DFT results

According to PET-OMat-S (machine-learned potential), CoNi₂Cu₂ [R3̄m] ((0001) biaxial strain, ε∥ = -1.5%, ε⊥ = 0) has a strain energy per atom of 7.025 meV/atom and an avg. in-plane stress (+ = tension) of -7.043 GPa. According to LAK, Th₂AsPTe₂ [P4̄m2] has a density of states within about 0.2 eV of the Fermi energy of 0.240 states/eV per atom. At the PBE+rVV10L level, CoSe [P6₃/mmc] shows a density of states within about 0.2 eV of the Fermi energy of 0.921 states/eV per atom. At the GGA-PBEsol level, Co₅CuSn₂ [Pmm2] shows a density of states within about 0.2 eV of the Fermi energy of 1.462 states/eV per atom, a spin polarization near the Fermi level of -64.92 % and a maximum atom-resolved spin moment of 1.177 μB. At the r²SCAN level, Au₂HgSn [P6̄m2] (remark: doubtful: it includes the strain energy of another functional's geometry) shows an E_f of -0.05 eV per atom. According to revPBE, RuNb₂WC₄ [Pmm2] has a density of states within about 0.2 eV of the Fermi energy of 0.410 states/eV per atom. At the GGA-PBEsol level, ordered W₀.₅Mo₀.₅N [P3m1] shows a density of states within about 0.2 eV of the Fermi energy of 0.640 states/eV per atom. According to DFT-LDA, SnC₃ [Pmm2] has a density of states within about 0.2 eV of the Fermi energy of 0.134 states/eV per atom.